Computed values

1. interstitial H in a-InGaZnO$_{4}$ cooled at a rate of 270 K ps⁻¹, 168-atom sample no. 4: r2SCAN + transition-state theory (remark: a learned potential made the glass; the activation energy is too high, to judge by measurements) log10 of the defect's diffusivity in cm²/s (charge +1, at 100 °C) -19.3, log10 of the defect's diffusivity in cm²/s (charge +1, at 200 °C) -15.7